Ru4AlGe5 in Amm2, #38 | DFT (r2SCAN) (remark: doubtful: the cell and its end members may not have kept one structure) | energy of mixing ΔE_mix (reference states: Ru2Al3 and Ru2Ge3, both in space group I4/mmm) -3.120 meV atom⁻¹